- adsorbate-free Ir(111), band of the skeletal bend at CH bonded to two C and Ru (mixed with the antisymmetric Ru-C stretch of CH bonded to two C and Ru; the lower in wavenumber of 2 such; 2 modes per cell) at the reacting site after the step RuCp2 → Ru(C5H5)* + C5H5*, simulation cell of 1.0 nm²: rev-vdW-DF2 (remark: such values missed their lab check in r2SCAN+rVV10; the product may have lower forms) harmonic band position averaged over modes with intensities as weights 557 1/cm
- an extra W atom in amorphous HfAl2O5, charge 0, mean over cells' lowest sites: DD-PBE0 on r2SCAN geometries (remark: not checked against measurements; a learned potential made the glass; the glass settled further in some cells) solution energy relative to a free tungsten atom -2.44 eV
- bare (-111) surface of the monoclinic polymorph of HfO₂, ordered monolayer of the carboxylic acid C7HF5O2 (R-COOH → RCOO* + H*, R = pentafluorophenyl, H* on a surface anion), areal density 3.44 nm⁻², 3-molecule supercell: optB88-vdW on rev-vdW-DF2 geometries (remark: not checked against measurements) per-molecule reaction energy ΔEr (from the uncoated surface and gaseous reactant, ΔEr < 0 favorable) -3.07 eV
- homogeneous gas reaction in which Ru(CO)₄ oxidatively adds HBr to afford RuHBr(CO)₄: ωB97X-D3(BJ) entropy change of the reaction at 298 K and 1 bar -150.8 J/(mol K), change in zero-point energy on reaction 11.4 kJ/mol
- alpha-phase Al₂O₃ with a clean exposed (1-102) plane, ordered monolayer of the phosphonic acid C6H7O3P (R-PO(OH)2 → RPO3H* + H*, R = phenyl, H* on a surface anion): r2SCAN+rVV10 on rev-vdW-DF2 geometries (remark: not checked against measurements; a small difference, which magnifies errors; at one density or more, protons moved, so the layer isn't quite the equation's product) ΔE per added molecule (2.74 → 4.11 molecules/nm², ΔE < 0 favorable) -4.8 eV
- the reaction CHNH2* → CNH2* + H* on Si-terminated Mo5Si3(110): r2SCAN+rVV10//rev-vdW-DF2 (remark: the same calculation in rev-vdW-DF2 missed its lab check) activation energy from the adsorbed reactant 0.72 eV
- orthorhombic Al₆Re in Cmcm, Re-rich by 0.2 at.%: RPBE + transition-state theory with r2SCAN vibrations (remark: the same calculation in r2SCAN missed its lab check on diffusion in compounds; a lower path may exist) diffusion activation energy Q of Al along [100] for net transport, not tracer diffusion, at 300 °C 1.57 eV, lg D of Al parallel to a at 100 °C, mass-transport diffusivity rather than tracer diffusivity, D in cm² s⁻¹ -24.2, lg D of Al parallel to a at 300 °C, mass-transport diffusivity rather than tracer diffusivity, D in cm² s⁻¹ -16.8, lg D of Al parallel to a at 400 °C, mass-transport diffusivity rather than tracer diffusivity, D in cm² s⁻¹ -14.7
- Fe5 cluster on Rh(111), most stable structure located, not reacted with the substrate: RPBE (remark: the same calculation in r2SCAN+rVV10 missed its lab check; its magnetic state differs between methods) binding energy per atom relative to isolated adatoms (positive = bound) 0.25 eV, energy to remove one atom from the cluster as an isolated adatom 0.41 eV, E_f/atom, referenced to the bulk metal 0.45 eV, per-atom atomization energy of the supported cluster, to free atoms and the bare surface 3.82 eV, fragmentation energy into adsorbed clusters of 3 and 2 atoms 0.61 eV
- Si-O bond breaking by HF(aq) in SiO₂ modeled as a SiF₃-OSi(OH)₃ cluster, no further explicit solvent waters, etchant at 1 M, associative pathway: B3LYP-D4/C-PCM (remark: this method missed its lab check) ΔG(lower → upper point) at T = 25 °C using the barrier-determining pair from ωB97M-V 111.4 kJ/mol
- adsorbate-free Mo(110), Cl atom (bonded to Al, and to 2 Mo of the surface) of intact adsorbed AlMeCl2, areal coverage of 0.89 per square nanometer: RPBE ΔSCF on r2SCAN+rVV10 geometries (remark: its lab check passed, but had no case like this; at best metastable, as a reacted form is lower) EB(Cl 2p3/2) (EF = 0, calibrated to one experimental line) 199.34 eV
- single W adatom on a pseudomorphic Ru monolayer on W(110): r2SCAN+rVV10 (remark: this method missed its lab check on metal adatoms; a lower site may have been missed; the adatom is metastable, as it's lower once it enters or rearranges the surface; the slab's magnetism may be an artefact; the clean slab's structure differs between functionals; the added element's arrangement is assumed) E_ads (vs. isolated atom, negative = bound) -9.209 eV
- In-Ga-Zn oxide (amorphous, 2:1:1 metal atomic ratio), O atom (bonded to 3 In; 3.36 Å from the defect) at an O vacancy holding one H (charge +1; as H on metal; the missing O was bonded to 3 In; nearest metals In at 1.9 Å, In at 2.1 Å, In at 2.3 Å, In at 3.1 Å and Ga at 3.3 Å): r²SCAN (remark: such values missed their lab check; a learned potential made the glass) oxygen-17 quadrupolar coupling C_Q 3.58 MHz, quadrupole asymmetry parameter η 0.42
- bare Pd(111) substrate, ordered monolayer of the thiol C6H6S (R-SH → RS* + ½ H2, R = phenyl), areal density 5.09 nm⁻², 2-molecule supercell: optB88-vdW on rev-vdW-DF2 geometries (remark: this kind of calculation missed its lab check; r2SCAN+rVV10's magnetism here may be an artefact; such changes were mostly too negative; noisy by about 0.05 eV) change in work function after coating (Δφ) -2.20 eV
- phosphosilicate glass (P/Si molar ratio 0.125, simulated as Si₃₂P₄O₇₄), reaction P-O + CH3OH → P-OCH3 + H-O of one molecule with one P-O bond, at a representative 1.56 Å P–O bond, attacked P coordinated by 4 O, leaving O by 1 P and 1 Si, P–O–Si angle 144°: r2SCAN+rVV10 (remark: the glass is a bond-switching model; the highest of 2 saddles; the H passes by way of another atom; a higher saddle may lie on the way) zero-point correction to ETS, with the free gas and the empty glass as reference -0.03 eV
- gaseous AlMe2(GeH3), name: (germyl)dimethylaluminium: G0W0@ωB97X-D3(BJ)//ωB97X-D3(BJ) (remark: not checked against measurements) ionization energy of occupied level 8, counted from the highest, degenerate levels grouped 22.0 eV
- 3C-gallium phosphide, Te_P-v_P, charge +1, spin 1/2, about C1 symmetry, nucleus: Ga with 3 P at 2.37 to 2.38 Å, with the most spin: PBEsol on HSE06 geometries (remark: this charge is never the stable one) integrated spin magnetization in the atom's Voronoi volume 0.327 electrons
- cubic tantalum in Im-3m, randomly distributed Zr_Ta substitutional defects, concentration of 3.0 per 100 host sites, no thermal vibrations, isotropic average: LDA + Kubo-Greenwood on PBEsol geometries (remark: spin-orbit coupling, which is left out, would probably raise it) residual resistivity ρ0 2.6 μΩ-cm, ratio of residual resistivity ρ0 to defect content 0.87 μΩ cm per % of sites
- orthorhombic zirconium disilicide in Cmcm, C49 phase (c < a < b setting), (010)[001] shear, remaining stress components relaxed to zero: r²SCAN true shear stress τ at γ = 1.4% 1.54 GPa, true shear stress τ at γ = 3.5% 3.84 GPa, true shear stress τ at γ = 7% 7.61 GPa, true shear stress τ at γ = 10.5% 11.1 GPa, true shear stress τ at γ = 14% 14.0 GPa, true shear stress τ at γ = 15.8% 14.9 GPa
- O vacancy near the interface of HfO₂ on SiO₂ on Si(110), site bound to 2 Si in amorphous SiO₂, 0.2 Å from interface 1, where SiO₂ meets the upper (110) face of silicon: TASK (remark: one site in one model; shallow levels aren't counted) q for all EF within the Si band gap 0.00 e
- monolayer PbTe in the SnS structure, zero polar displacement, clamped to the polar-phase cell: GGA-PBEsol (remark: not checked against measurements; it has no polar well) total energy with respect to the polar structure 0.00 meV per 4-atom cell
- non-crystalline Hf₂Si₂O₅N₂, one triplet O2 molecule, single-cell bottleneck, center-to-nearest-atom distance 1.77 Å in the pristine glass, closest gas–glass approach 2.32 Å between O and O: rev-vdW-DF2 on r2SCAN+rVV10 geometries (remark: not checked against measurements; a learned potential made the glass; bonds of the glass change; the search can miss sites where the gas takes an electron or reacts; for the intact gas, which may also react with the glass; what the saddle joins is unconfirmed; the top is approximate, as no saddle converged) ETS − E_gas for permeation (TS: highest point of the easiest path through the glass, gas: free-gas reference state) 2.61 eV, diffusion activation energy ED (maximum along the most favourable pathway through the glass, measured from the most stable site) 2.55 eV
- bare WC(0001), ending in W, ordered monolayer of the amine C12H27N (R-NH2 → RNH2*, R = dodecyl), 5.47 molecules per nm², 2 per cell: optB88-vdW on rev-vdW-DF2 geometries (remark: not checked against measurements) per-molecule reaction energy ΔEr (from the uncoated surface and gaseous reactant, ΔEr < 0 favorable) -2.34 eV
- amorphous In-Ga mixed oxide with a molar In-to-Ga ratio of 1:5, O atom (bonded to 3 Ga; 2.94 Å from the defect) at interstitial H (charge -1; as H on metal; nearest metals Ga at 1.9 Å, In at 1.9 Å, Ga at 3.0 Å, Ga at 3.2 Å and Ga at 3.5 Å): r²SCAN (remark: such values missed their lab check; a learned potential made the glass; usually not the lowest form at this charge) oxygen-17 quadrupolar coupling C_Q 6.85 MHz, quadrupole asymmetry parameter η 0.27
- cubic niobium in Im-3m, vacancy-mediated migration of Sc, substituting for Nb, as a complex with a vacant Nb site: optB86b-vdW on r2SCAN geometries (remark: not checked against measurements) migration barrier in all three dimensions 0.67 eV, peak energy of the highest impurity–vacancy exchange step, measured from the most strongly bound impurity–vacancy pair 0.25 eV, binding energy of the solute–vacancy pair (positive values mean binding) 0.49 eV